Crystal, System, Theory, Remark, QCC C_Q for In-115 [MHz]
low-density amorphous structure of InGaZnO4 at 4.75 grams per cubic centimetre, "In atom (bonded to 5 O at 2.07 to 2.25 Å), melt-quench model no. 7, without defects", r2SCAN with semicore states, "such values missed their lab check, which had only other elements; a learned potential made the glass", -283